Computed values

| crystal | system | method | remark | EB(Y 3d5/2) − EB(substrate Y 3d5/2) [eV] | initial-state part of BE(Y 3d5/2) − BE(substrate Y 3d5/2) [eV] | screening component of the substrate-referenced yttrium 3d5/2 binding-energy shift [eV] |
|---|---|---|---|---|---|---|
| pristine bixbyite-type Y₂O₃(111) | surface Y atom (bonded to 5 O, and to O of the adsorbate; 0.8 Å below the adsorbate-free surface's top heavy atom) beside reacted acetylacetone (enol) (split into C5H7O2 (on Y) and H (on O)), areal coverage of 0.52 per square nanometer | r2SCAN ΔSCF on r2SCAN+rVV10 geometries | its lab check passed, but had no case like this; other products may be lower; less sure for a transition metal in a compound | 0.35 | 0.24 | 0.11 |